First-principles data

hexagonal Ru3Zr3SbAs2 (P-62m, no. 189) by DFT (r2SCAN) -> heat of formation -0.85 eV per atom